Computed values

ωB97M-V/SMD//B3LYP-D4 run on hydrolytic Si–N scission by liquid H2O in a Si(NH2)3-NHSiH3 cluster representing silicon nitride, 3 further explicit waters, in pure water, associative path (remark: this method missed its lab check; ωB97M-V's Si-N barriers are far below those from measured etch rates) finished: gas-phase electronic part of the Gibbs energy barrier at 25 °C = 32.2 kJ/mol, continuum solvation part of the Gibbs energy barrier at 25 °C = -2.7 kJ/mol, zero-point part of the Gibbs energy barrier at 25 °C = 4.0 kJ/mol, thermal enthalpy part of the Gibbs energy barrier at 25 °C = -0.8 kJ/mol, entropic (-TΔS) part of the Gibbs energy barrier at 25 °C = 44.3 kJ/mol
optB88-vdW//rev-vdW-DF2 run on the reaction Hacac* → acac* + H* on Si-terminated CoSi2(111), Hacac: acetylacetone (enol), acac: acetylacetonate (remark: the same calculation in rev-vdW-DF2 missed its lab check) finished: activation barrier from the adsorbed reactant = 0.48 eV, energy of the transition state relative to the gas-phase reactant = -0.38 eV
HSE06 (relaxed in HSE06) run on interstitial hydrogen in amorphous indium gallium zinc oxide (In:Ga:Zn = 5:1:3), mean over sites, Fermi level at the conduction band minimum, against ½H2 (remark: a learned potential made the glass; not checked against measurements; some of its traps are shallow in r2SCAN, and may ionise in a larger cell) finished: formation energy (charge -1) = 0.81 eV
LAK on r²SCAN geometries run on amorphous phase of In-Ga-Zn-O with 4:2:3 cation stoichiometry, In atom (bonded to 6 O; 3.25 Å from the defect) at interstitial H (charge -1; as H on metal; nearest metals Zn at 1.6 Å, In at 1.9 Å, In at 2.4 Å, In at 3.1 Å and In at 3.2 Å) (remark: such values missed their lab check, which had only other elements; a learned potential made the glass; usually not the lowest form at this charge; includes a lasting rearrangement of the glass) finished: quadrupole coupling C_Q of ¹¹⁵In = -75 MHz
r²SCAN on r²SCAN+rVV10 geometries run on α-cristobalite SiO2(101) with OSiMe3 and OH coverages of 2.4 and 2.4 nm⁻², O atom (in O4Ru; bonded to Ru; accepting an H bond from O; one of 2 alike) of reacted RuO4 (turned into CH3O4Ru (with CH3 from the slab, on Si)), coverage 0.61 per nm² (remark: one of several forms of this termination; other products may be lower) finished: Bader charge of O (ground state) = -0.72 e, range of the initial-state O 1s shifts over the like atoms (highest less lowest) = 0.16 eV
r²SCAN molecular dynamics run on bare GaN(10-10), recoil ejection of N from the surface, kick 25° from the outward normal at a random open azimuth to the N atom, which has 3 N-Ga bonds to the surface and is outermost, 0.99 nm² cell at 0 K (remark: not checked against measurements; from the kinematics of one elastic head-on hit from behind, so not a sputtering threshold) finished: minimum He ion energy to give the threshold recoil = 12.2 eV, minimum Ne ion energy to give the threshold recoil = 8.69 eV, minimum Ar ion energy to give the threshold recoil = 10.9 eV, minimum Kr ion energy to give the threshold recoil = 17.1 eV, minimum Xe ion energy to give the threshold recoil = 24.1 eV, minimum electron energy to give the threshold recoil = 51.1 keV
r²SCAN+rVV10 run on a 2-atom Rh cluster on hydroxylated α-Al2O3(0001), with 15.3 bridging OH per nm², lowest flat-lying form finished: shortest Rh-Rh distance within the cluster = 2.29 Å, shortest distance to a surface H atom = 2.18 Å, net Bader charge on the cluster = -0.01 e, net Hirshfeld spin moment on the cluster = 3.8 μB, adhesion energy against the free cluster frozen in this shape (positive if bound) = 1.45 eV
LAK ΔSCF on r²SCAN geometries run on TiN(001)/a-ZrO2/TiN(001) stack with 5.2 extra O atoms per nm², O atom (bonded to 4 Zr at 2.06 to 2.53 Å; 4.1 Å into the amorphous ZrO2 from the electrode's outer plane) in a stack (remark: atoms' shifts narrowly missed their lab check; one small model of the interface; the oxide's binding energies are probably too high) finished: core-level O 1s binding energy (from the Fermi level, calibrated to one measured line) = 530.16 eV
LAK with a full core hole on r²SCAN geometries run on amorphous InGaZnO4 generated with a cooling rate of 270 K/ps, O atom (neighbours Ga at 1.83 Å (which has 4 O), Zn at 2.07 Å (4 O), Zn at 2.07 Å (3 O), In at 2.14 Å (6 O); 3.06 Å from the defect) at an O vacancy (charge +2; the missing O was bonded to 1 In, 1 Ga and 1 Zn; nearest metals Zn at 2.1 Å, In at 2.5 Å, Ga at 3.0 Å, Ga at 3.1 Å and Ga at 3.5 Å), 1 eV broadening, energy scale calibrated to ZnO's measured peak (remark: such values missed their lab check; a learned potential made the glass) finished: onset of the O K-edge absorption (where the cross-section reaches 0.25 Mb) = 532.25 eV, centroid of the O K-edge absorption (over 528 to 548 eV) = 538.65 eV, peak energy of the O K-edge absorption (1st of 3 peaks) = 534.7 eV, peak energy of the O K-edge absorption (2nd of 3 peaks) = 538.1 eV, peak energy of the O K-edge absorption (3rd of 3 peaks) = 541.0 eV
optB88-vdW//rev-vdW-DF2 run on elementary step CHOH* + * → COH* + H* on Mo(110) (remark: not checked against measurements) finished: reaction energy (each species adsorbed separately) = -0.75 eV
HSE06 on r²SCAN geometries run on amorphous indium-zinc oxide (1:1 In:Zn), In atom (bonded to 5 O and 1 H; to 5 O without the defect; 1.82 Å from the defect) at an O vacancy holding two H (charge 0; as two H on metals; the missing O was bonded to 4 In; nearest metals In at 2.1 Å, In at 2.2 Å, In at 2.2 Å, In at 2.3 Å and Zn at 3.5 Å) (remark: such values missed their lab check, which had only other elements; a learned potential made the glass) finished: quadrupole coupling C_Q of ¹¹⁵In = 232 MHz
r²SCAN+rVV10//rev-vdW-DF2 run on elementary step Al(N(CH3)2)2* + TiI4* → Al(N(CH3)2)2I* + TiI3* over Al3Ti(110) with Al termination (remark: this method puts whole depositions too far uphill; may include the slab's own magnetism) finished: reaction energy (each species adsorbed separately) = -0.23 eV
LAK ΔSCF on r²SCAN geometries run on amorphous phase of In-Ga-Zn-O with 1:3:6 cation stoichiometry, Zn atom (neighbours O at 1.94, 1.97 and 2.04 Å; H at 1.69 Å; nearest metal Zn at 2.92 Å; 1.69 Å from the defect) at interstitial H (charge -1; as H on metal; nearest metals Zn at 1.7 Å, Zn at 1.7 Å, Ga at 2.6 Å, Zn at 2.7 Å and Ga at 3.0 Å) (remark: not checked against measurements; a learned potential made the glass; usually not the lowest form at this charge; without the cell's charged background, about 0.2 eV higher per unit of positive charge) finished: core-level Zn 2p binding-energy shift (relative to its element's mean in the defect-free film) = -0.12 eV
r²SCAN run on interstitial hydrogen in amorphous indium zinc oxide (In:Zn = 1:5), charge -1, with H bonded to Zn at 1.62 Å, In at 2.07 Å, and 2.56 Å from the nearest O (remark: a learned potential made the glass; this method's wavenumbers just missed their lab check) finished: highest harmonic wavenumber of H = 1502 cm-1, Bader charge of H = -0.42 e
PBE0-D3(BJ) run on gaseous B(allyl)Me2 finished: dipole moment = 0.65 D, HOMO energy = -7.03 eV, computed HOMO-LUMO gap = 6.74 eV, zero-point energy = 385.1 kJ/mol, standard entropy at 298 K = 379 J/(mol K), harmonic wavenumber of the strongest infrared band = 1329 cm-1
r²SCAN+rVV10 run on SiH3(NiPr2) on O-terminated TiN(111), with 1 ML O in the next-layer N sites and 1/3 of the O atoms capped by H, coverage 1.08 per nm², intact (remark: an idealized termination) finished: net Bader charge on the adsorbate = 0.08 e, work function change on adsorption = -0.29 eV